{"formula": "amorphous In-Ga mixed oxide with a molar In-to-Ga ratio of 2:1", "case": "random O atom, defect-free", "xc": "LAK with a full core hole on r²SCAN geometries", "remark": "such values missed their lab check; a learned potential made the glass", "normalized first moment of the O K-edge XAS over 528–548 eV (1 eV broadening, energy axis aligned to the experimental ZnO peak, highest of 64 sites) [eV]": 538.95, "1σ(E_centroid) for O K-edge XAS over 64 sites [eV]": 0.26, "O K-edge XAS centroid (528–548 eV, 1 eV broadening, calibrated to the measured ZnO peak), averaged over the 10 sites bonded to 2 In and 1 Ga [eV]": 538.42, "O K-edge XAS centroid (528–548 eV, 1 eV broadening, calibrated to the measured ZnO peak), averaged over the 10 sites bonded to 2 In and 2 Ga [eV]": 538.55, "O K-edge NEXAFS centroid position (528 to 548 eV, broadened by 1 eV, energy axis calibrated on the experimental ZnO peak, mean of the 7 absorbing sites with a first coordination shell of 3 In) [eV]": 538.26, "O K-edge XAS centroid (528–548 eV, 1 eV broadening, calibrated to the measured ZnO peak), averaged over the 18 sites bonded to 3 In and 1 Ga [eV]": 538.38}
{"formula": "bare Al(111)", "case": "C atom (in C12H10Co2O6; bonded to 2 C and 2 Co) of reacted dicobalt hexacarbonyl tert-butylacetylene (rearranged), coverage 0.91 per nm²", "xc": "RPBE ΔSCF on r²SCAN+rVV10 geometries", "remark": "not checked against measurements; other products may be lower; a charge-transfer final state, so the main line may lie higher", "core-level C 1s binding-energy shift (relative to C bonded to 2 C and 2 Co in gaseous CCTBA, after adding the adsorbate-free surface's work function) [eV]": -2.16}
{"formula": "IGZO", "sg": "#10", "case": "N–Zn defect pair (N_{O}–Zn_{Ga}), with its cations ordered, on the O site with 2 Ga + 2 Zn neighbours at a mean 2.03 Å, net spin 1 μB at charge -1 and 0 μB at charge -2", "xc": "r2SCAN", "remark": "the pair isn't bound at some charges; such energies were too low in their lab check", "E_abs for electron photoemission to the conduction band from q = -2 (vertical) [eV]": 0.84, "vertical transition energy for radiative hole capture, initial charge state -2 [eV]": 0.95}
{"formula": "gas-phase dissociative ionization e⁻ + MoCl3(NMe2) → MoCl3 + NMe2⁺ (rearranged) + 2 e⁻", "xc": "r²SCAN-D4//ωB97X-D3(BJ)", "remark": "not checked against measurements", "0 K thermochemical limit for the reaction [eV]": 8.85}
{"formula": "bare Pt(111) surface", "case": "ordered monolayer of the sulfonic acid C6H6O3S (R-SO3H → RSO3* + ½ H2, R = phenyl)", "xc": "r²SCAN+rVV10 on rev-vdW-DF2 geometries", "remark": "not checked against measurements; a small difference, which magnifies errors; at one density or more, includes a rearrangement of the surface", "differential reaction energy per molecule from 3.75 to 4.28 molecules/nm² (negative = favorable) [eV]": -1.6, "differential reaction energy per molecule from 4.28 to 5.00 molecules/nm² (negative = favorable) [eV]": -1.5}
{"formula": "Si-doped In2O3 (Ia-3, 4.8×10²⁰ cm⁻³, 1.56% of In sites substituted)", "case": "periodic array of neutral dopants, site beside 6 O, at the undoped r2SCAN lattice, site symmetry -3, no spin-orbit coupling", "xc": "r2SCAN", "remark": "not checked against measurements; another form is close in energy, and other methods may prefer it", "n/ND": 1}
{"formula": "single Bi adatom at a close-packed step on the Ir(100) surface", "xc": "transition-state theory on RPBE with r²SCAN+rVV10's prefactor", "remark": "the same calculation in r2SCAN+rVV10 missed its lab check on barriers", "hopping rate per path along the step edge, at its foot, at 25 °C [s⁻¹]": 17000, "hopping rate per path along the step edge, at its foot, at 100 °C [s⁻¹]": 710000, "hopping rate per path along the step edge, at its foot, at 250 °C [s⁻¹]": 5.1e+07, "hopping rate per path along the step edge, at its foot, at 400 °C [s⁻¹]": 5.4e+08}
{"formula": "reaction Rh(EtCp)(cod)* → Rh(cyclo[C(CHCH3)CHCHCHCH])(cod)* + H* on Rh(211) precovered with 7.3 CO per nm²", "case": "1.78 nm² cell, cod: 1,5-cyclooctadiene", "xc": "harmonic transition-state theory on RPBE//rev-vdW-DF2", "remark": "the barrier may be too high, as the path starts above the reactants' lowest state; may be too fast, as any rise to the separated fragments isn't counted; the reactant is unbound in this method, so this means little", "log10 of the rate constant of the forward reaction in s⁻¹ at 200 °C": -10.1, "log10 of the rate constant of the forward reaction in s⁻¹ at 300 °C": -6.2, "log10 of the rate constant of the forward reaction in s⁻¹ at 400 °C": -3.5}
{"formula": "the gas-phase oxidative addition RhH(PF3)3 + Si2H6 → RhH(SiH3)2(PF3)3", "xc": "ωB97M-V//ωB97X-D3(BJ)", "Eckart tunnelling factor κ at 100 °C for the highest TS": 1, "Eckart tunnelling factor κ at 200 °C for the highest TS": 1, "Eckart tunnelling factor κ at 300 °C for the highest TS": 1, "Eckart tunnelling factor κ at 400 °C for the highest TS": 1}
{"formula": "hydroxylated monoclinic HfO2(-111), with 2.3 terminal OH and 2.3 bridging OH per nm²", "case": "band of the bend of OH bonded to two Hf (mixed with the skeletal bend at Mo bonded to five F and two O; symmetric Mo-F stretch of F bonded to Hf and Mo; the lower in wavenumber of 2 such; one mode per cell) at the reacting site before the step O-MoF5* + H2O → O-MoF4(OH)* + HF (earlier: MoF6 binds at O-H and loses F as HF), 1.3 nm² cell", "xc": "rev-vdW-DF2", "remark": "such values missed their lab check in r2SCAN+rVV10; other bonds also changed, which the equation doesn't show; less sure, as it couples to atoms that were held", "harmonic frequency [cm^-1]": 345}
{"formula": "OsAl", "sg": "#221", "case": "free-standing 4.03 nm thick (110) film, 19 atomic layers", "xc": "RPBE on rescaled r²SCAN geometries", "remark": "this method missed its lab check on elements' work functions", "workfunction ϕ [eV]": 4.73}
{"formula": "amorphous In-Ga-Zn-O (In:Ga:Zn = 3:1:1)", "case": "O atom (bonded to 2 In, 1 Ga and 1 Zn; 3.22 Å from the defect) at an O vacancy holding one H (charge +1; as H on metal; the missing O was bonded to 3 In and 1 Zn; nearest metals In at 2.1 Å, In at 2.2 Å, Zn at 2.6 Å, In at 2.7 Å and Zn at 2.9 Å)", "xc": "r2SCAN", "remark": "such values missed their lab check; a learned potential made the glass", "¹⁷O quadrupole coupling constant (C_Q) [MHz]": -2.08, "electric field gradient asymmetry parameter": 0.77}
{"formula": "dissociation of adsorbed HCOOH into COOH* and H* on Ru(0001) bearing 1.3 hexafluoroacetylacetonate per nm²", "case": "1.59 nm² cell, hfac: hexafluoroacetylacetonate", "xc": "optB88-vdW//rev-vdW-DF2", "remark": "the same calculation in rev-vdW-DF2 missed its lab check on clean surfaces' barriers; an adsorbed state may be short-lived", "activation energy (Ea) relative to the adsorbed reactant state [eV]": 0.56}
{"formula": "SiH3N(C(CH3)(NCH3))(CH3)* → Me-amd* + SiH3* on the Co(0001) surface", "case": "Me-amd: N,N'-dimethylacetamidinate", "xc": "harmonic transition-state theory on RPBE//rev-vdW-DF2", "remark": "it probably has a faster way to split; only an estimate, as no saddle converged; a reactant or product has no intact minimum", "300 °C reverse rate constant per site at unit coverages, log10(k/s⁻¹)": 3.3}
{"formula": "MoO2(acac)2* → MoO(acac)2* + O* on Mo(321) with 7.8 H/nm² preadsorbed", "case": "1.67 nm² cell, acac: acetylacetonate", "xc": "RPBE//rev-vdW-DF2", "remark": "the barrier may be far too high, as the path may not begin at the reactant's lowest pose; no saddle was found on the path", "maximum energy along the proposed reaction path, relative to the adsorbed reactant [eV]": 1.08, "barrier along the proposed path, relative to the gas-phase reactant [eV]": -1.31}
{"formula": "β-gallium(III) oxide", "sg": "#12", "case": "Zr–vacancy defect pair (Zr_{Ga}–Vac_{Ga}), on the Ga site with 4 O neighbours at a mean 1.84 Å and the Ga site with 6 O neighbours at a mean 2.00 Å, net spin 1 μB at charge -1 and 0 μB at charge -2, in a metastable form at charge -1 and -2", "xc": "DD-r²SCAN", "remark": "one charge is never the lowest (negative U); the host also self-traps holes; from an extrapolated curve; such barriers missed their lab check, and real ones can be far lower", "height of the crossing point above the initial-state minimum in the configuration coordinate diagram, hole capture at q = -2 [eV]": 0.59}
{"formula": "4H-silicon carbide", "case": "Nb on the Si site (Nb_{Si}), 4H polytype, quasi-cubic (k) Si site, neutral, 1 unpaired electron", "xc": "r²SCAN + T-matrix", "remark": "not checked against measurements; leaves out scattering by the defect's spin or reorientation; rough, as its electronic state depends on the k-points; the force constants are rough", "lowest resonance frequency of phonon scattering from scattering phase shifts, sharp and broad resonances alike [THz]": 3.5}
{"formula": "a-SiO2 surface with an areal OH density of 4.1 × 10¹⁴ cm⁻²", "case": "reaction O-H* + O-Ti(OEt)3* → (O)2Ti(OEt)2* + EtOH (later ligand exchange; following O-H* + Ti(OEt)4 → O-Ti(OEt)3* + EtOH; the grafted Ti is bonded to one O of the surface), 1.45 nm² cell", "xc": "HSE06-D3(BJ)//r²SCAN+rVV10", "remark": "not checked against measurements; one patch of a glass that a learned potential made", "ΔE_rxn,sep at the best site found [eV]": 0.92}
{"formula": "first transition state in the aqueous cleavage of the Si-Si bond of Si(NH2)3-SiH3 (a cluster model of silicon-rich nitride) by OH⁻", "case": "3 further explicit waters, etchant at 1 mol/L, associative path; at this point: Si-O forms", "xc": "ωB97M-V/SMD//B3LYP-D4", "Si–Si(leaving group) Wiberg bond index": 0.90, "charge of the central Si in Knizia's intrinsic atomic orbital scheme [e]": 1.36, "IAO atomic charge on the departing Si atom [e]": 0.30, "Wiberg bond order (WBO) of the forming silicon–oxygen bond": 0.16}
{"formula": "iridium monosilicide", "sg": "#62", "case": "Fe on the Si site (Fe_{Si}), rich limits set by the pure elements or spontaneous vacancies, ignoring other compounds", "xc": "PBEsol on r²SCAN geometries", "remark": "not checked against measurements", "defect formation energy of dissolved Fe, Ir-rich chemical potentials, bulk Fe reference [eV]": 1.35, "defect formation energy of dissolved Fe, Si-rich chemical potentials, bulk Fe reference [eV]": 2.80}
{"formula": "hydroxylated anatase TiO2(001) slab with 4.7 terminally bound OH per nm² of surface", "case": "C atom (in CH3O; bonded to 3 H and O) of the adsorbed product of the step OH* + MeOH → OMe* + H2O, coverage 0.78 per nm²", "xc": "r²SCAN on r²SCAN+rVV10 geometries", "remark": "the real surface's full reconstruction is left out; the product may have lower forms", "Bader effective charge of carbon in the ground state [e]": 0.47, "Bader charge on core-ionised C, counting the hole's positive charge [e]": -0.59, "adsorbate Bader electron gain in the core-hole state (overstates charge transfer)": 0.23}
{"formula": "amorphous form of HfOF2", "case": "reaction Hf(NH3)* + NH3(g) → Hf(NH3)2* at a top Hf atom (originally bonded to 6 F), 1.39 nm² cell", "xc": "ωB97M-V//r²SCAN+rVV10", "remark": "not checked against measurements; a state may be metastable; one site of one small amorphous model", "reaction energy ΔE for taking up the ligand [eV]": -1.45}
{"formula": "H interstitial in an a-HfO2/a-SiO2 stack sandwiched between TiN(001) electrodes, with an excess of 1.7 O atoms per nm²", "case": "4.0 Å from the electrode's outer plane at interface 1 (with the amorphous HfO2), in the amorphous HfO2, 8.6×10¹³ per cm²", "xc": "HSE06", "remark": "one site in one model; includes a wider rearrangement of the stack; another form of the defect shifts it differently; only its sign was checked against measurements", "electron injection barrier shift (positive = EWF increase) [eV]": -0.05}
{"formula": "gallium antimonide", "sg": "#216", "case": "in hydrostatic tension", "xc": "r2SCAN", "stress under hydrostatic tension at 0.8% mean linear strain [GPa]": 1.20, "stress under hydrostatic tension at 2% mean linear strain [GPa]": 2.72, "stress under hydrostatic tension at 4% mean linear strain [GPa]": 4.72, "stress under hydrostatic tension at 6% mean linear strain [GPa]": 6.12, "stress under hydrostatic tension at 8% mean linear strain [GPa]": 7.03, "stress under hydrostatic tension at 10% mean linear strain [GPa]": 7.61}
{"formula": "amorphous Ga-Zn mixed oxide with a molar Ga-to-Zn ratio of 1:5", "case": "Zn atom (neighbours O at 1.98, 2.05 and 2.16 Å; H at 1.67 Å; nearest metal Zn at 2.85 Å; 1.67 Å from the defect) at interstitial H (charge -1; as H on metal; nearest metals Zn at 1.7 Å, Zn at 1.7 Å, Zn at 2.2 Å, Zn at 2.8 Å and Zn at 3.4 Å)", "xc": "LAK on r²SCAN geometries", "remark": "such values missed their lab check; a learned potential made the glass; usually not the lowest form at this charge", "C_Q(⁶⁷Zn) [MHz]": -23.3, "electric field gradient asymmetry parameter": 0.65}
{"formula": "Os2Al3", "sg": "I4/mmm", "xc": "RPBE on rescaled r²SCAN geometries", "remark": "not checked against measurements", "bulk ballistic G/A along [010] (T = 300 K) [×10¹⁵ S/m²]": 0.537}
{"formula": "Ni2Si", "sg": "Pnma", "case": "Cr migration by the vacancy mechanism, on Ni's site, paired with a vacancy of Ni, axes b < a < c", "xc": "RPBE on r²SCAN geometries", "remark": "the same calculation in r2SCAN missed its lab check", "extrinsic diffusion activation energy (fixed vacancy concentration) [eV]": 1.27}
{"formula": "amorphous In-Zn mixed oxide with a molar In-to-Zn ratio of 1:3", "case": "O atom (bonded to 1 In and 3 Zn; 2.81 Å from the defect) at an O vacancy with one H 3.0 Å away (charge -1; as H on metal; the missing O was bonded to 1 In and 3 Zn; the metals nearest to the vacant site are Zn at 1.4 Å, Zn at 1.5 Å, In at 2.1 Å, Zn at 2.5 Å and Zn at 3.2 Å)", "xc": "LAK on r²SCAN geometries", "remark": "such values missed their lab check; a learned potential made the glass; it may ionize in a larger cell; metals trap two of the electrons, and in HSE06 such forms are almost never as stable as charge +1", "¹⁷O quadrupole coupling constant (C_Q) [MHz]": -3.28}
{"formula": "product complex (PC) for PtF6 + PH3 → Pt(PH2)F5 + HF (protolysis, gas phase)", "case": "triplet", "xc": "PBE0-D3(BJ)//ωB97X-D3(BJ)", "remark": "not checked against measurements; strong spin-orbit coupling is left out", "relative enthalpy ΔH at 298 K (isolated reactants taken as zero) [kJ/mol]": -268.6}
{"formula": "β-silicon nitride", "sg": "#176", "case": "Hf–P defect pair (Hf_{Si}–P_{Si}), charge 0, spin 1/2, about C1 symmetry, nucleus: N with 1 P at 1.57 Å, 1 Si at 1.72 Å and 1 Hf at 2.04 Å, 2.04 Å from the atom with the most spin", "xc": "HSE06", "remark": "this charge is never the stable one", "¹⁴N A-tensor eigenvalue of smallest magnitude [MHz]": 20.4, "¹⁴N principal hyperfine coupling constant (middle by magnitude) [MHz]": 20.7, "largest-magnitude principal component of the nitrogen-14 hyperfine interaction [MHz]": 23.0, "core spin-polarisation contribution to the ¹⁴N Fermi contact term [MHz]": 0.48}
{"formula": "vitreous CaMgSi2O6", "case": "reaction Ca-O + NH3 → Ca-NH2 + H-O of one molecule with one Ca-O bond, at one 2.31 Å bond picked for a low transition state and for a low product, with the attacked Ca bonded to 6 O, and the leaving O to 1 Si and 2 Ca at angles of 108° and 132° to the bond", "xc": "r²SCAN+rVV10", "remark": "this method missed its lab check on reaction energies; a learned potential made the glass; other bonds change too; the search is unsure in glasses with a metal; the attacked bond doesn't fully break", "Gibbs free energy of reaction at 25 °C with each gas at 1 bar [eV]": 0.93, "Gibbs free energy of reaction at 400 °C with each gas at 1 bar [eV]": 1.58, "Gibbs free energy of reaction at 900 °C with each gas at 1 bar [eV]": 2.40}
{"formula": "[La(C6H5O2)(H2O)8]²⁺(aq)", "case": "tricapped trigonal prismatic, singlet, ligand bound by 1 phenolic O, protonated at phenolic O; ligand, in any protonation state: catecholate", "xc": "ωB97M-V/SMD//B3LYP-D4 with no outer waters", "intrinsic atomic orbital (IAO) charge of the La atom [e]": 1.70, "total IAO partial charge on catecholate [e]": -0.57, "average intrinsic atomic orbital (IAO) charge per coordinated water molecule [e]": 0.11, "IAO charge on the most positive H [e]": 0.426}